Simulation summary

With r2SCAN meta-GGA, we obtain for the (10-10) surface plane of Hf2Mn3Fe (space group No. 194) (4.2 Å film) a WF of 3.73 eV.
With HISS, we obtain for the (1 1 0) surface plane of ZrAu2Ga (space group No. 225) (4.6 Å film) a WF of 4.27 eV.
Calculations on Nb replacing Hf (Nb_Hf) in a sheet of HfZrS2Te2 (1 in 6) with HSE06 hybrid DFT yield a WF of 5.05 eV.
Calculations on the (1 0 0) surface plane of NpPd2Si2 (space group No. 139) (4.0 Å film) with PBEsol+SOC (remark: not the ground state) yield a WF of 4.22 eV.